First-principles data

1. TiVMo2Pd2 (space group Imma): LDA (remark: doubtful: it includes the strain energy of another functional's geometry) E_mix (ref. VMoPd and TiMoPd, both P4/nmm) -6.849 meV atom⁻¹